Computed values

TiNiSi-type LaPtSn (Pnma, no. 62) by r2SCAN -> net spin moment 0.00 μ_B/atom
Al$_{2}$HNi$_{8}$Sc$_{2}$ (C2, no. 5), NSP calculation by r2SCAN -> formation enthalpy -0.45 eV atom⁻¹
Ti2SnO5 (P21/m) by r2SCAN -> bulk modulus 44 GPa
Ba4Al3Si5 (P-6m2) by r2SCAN+rVV10 -> modulus of rigidity 39 GPa, E-modulus 93 GPa